First-principles data

When a P-for-S substitution in monoclinic Cu2Ba3Li4Ge2SiS12 [C2, monoclinic] is calculated with the study of a defect (r²SCAN, along one configuration coordinate), the total Huang-Rhys (HR) factor of the defect centre is 8.6.
When Be on Al's site in MgAl2Te2S2 [C2] is calculated with the study of a defect (r²SCAN+rVV10, along one configuration coordinate), the total Huang-Rhys (HR) factor of the defect centre is 24.5 and the room-temperature linewidth of the acceptor emission band is 0.46 eV.
When a B-for-C substitution in orthorhombic C12F10 [Fdd2, orthorhombic] is calculated with the study of a defect (r²SCAN+rVV10, along one configuration coordinate), the total Huang-Rhys (HR) factor of the defect centre is 2.0 and the room-temperature linewidth of the acceptor emission band is 0.48 eV.
When P on S's site in HgZn3S4 [Pmn21] is calculated with the study of a defect (r²SCAN, along one configuration coordinate), the total Huang-Rhys (HR) factor of the defect centre is 6.8 and the room-temperature linewidth of the acceptor emission band is 0.26 eV.
We ran the study of a defect (r²SCAN+rVV10, along one configuration coordinate) on a P-for-S substitution in tetragonal BeCdS2 [P41212, tetragonal] and found that its total Huang-Rhys (HR) factor of the defect centre is 13.8 and its room-temperature linewidth of the acceptor emission band is 0.42 eV.
We ran the study of a defect (r²SCAN, along one configuration coordinate) on a P-for-S substitution in triclinic MgCu3Ba6Li7Ge4Si2S24 [P1, triclinic] and found that its total Huang-Rhys (HR) factor of the defect centre is 9.4.
We ran the study of a defect (r²SCAN+rVV10, along one configuration coordinate) on a Zn-for-Ga substitution in triclinic GaC5NH5I3 [P-1, triclinic] and found that its total Huang-Rhys (HR) factor of the defect centre is 40.2 and its room-temperature linewidth of the acceptor emission band is 0.50 eV.
When a N-for-O substitution in monoclinic Al6GaCu7O14 [C2/m, monoclinic] is calculated with the study of a defect (r²SCAN, along one configuration coordinate), the total Huang-Rhys (HR) factor of the defect centre is 2.4 and the room-temperature linewidth of the acceptor emission band is 0.32 eV.
We ran the study of a defect (r²SCAN, along one configuration coordinate) on a N-for-O substitution in monoclinic KMg3PdAs3O12 [C2/c, monoclinic] and found that its total Huang-Rhys (HR) factor of the defect centre is 13.6.
We ran the study of a defect (r²SCAN+rVV10, along one configuration coordinate) on a Pd-for-Ag substitution in tetragonal AlBeCdAgS4 [I-4, tetragonal] and found that its total Huang-Rhys (HR) factor of the defect centre is 21.6 and its room-temperature linewidth of the acceptor emission band is 0.42 eV.
We ran the study of a defect (r²SCAN, along one configuration coordinate) on a N-for-O substitution in tetragonal VNa2KO4 [I-42m, tetragonal] and found that its total Huang-Rhys (HR) factor of the defect centre is 14.5.
When Si on P's site in Be2Ge2AsP3 [C2] is calculated with the study of a defect (r²SCAN, along one configuration coordinate), the total Huang-Rhys (HR) factor of the defect centre is 1.8 and the room-temperature linewidth of the acceptor emission band is 0.20 eV.
We ran the study of a defect (r²SCAN+rVV10, along one configuration coordinate) on a Sb-for-Te substitution in tetragonal ordered Mg0.5Cd0.5Te [P-4m2, tetragonal] and found that its total Huang-Rhys (HR) factor of the defect centre is 16.5 and its room-temperature linewidth of the acceptor emission band is 0.36 eV.
When a N-for-O substitution in hexagonal BaGeSi3O9 [P-6c2, hexagonal] is calculated with the study of a defect (r²SCAN, along one configuration coordinate), the total Huang-Rhys (HR) factor of the defect centre is 16.4.
We ran the study of a defect (r²SCAN, along one configuration coordinate) on a P-for-S substitution in orthorhombic TiZnCuKSe3S [Ama2, orthorhombic] and found that its total Huang-Rhys (HR) factor of the defect centre is 18.2 and its room-temperature linewidth of the acceptor emission band is 0.40 eV.
We ran the study of a defect (r²SCAN, along one configuration coordinate) on Te on I's site in KSr4P2I3 [P-3m1] and found that its total Huang-Rhys (HR) factor of the defect centre is 17.2.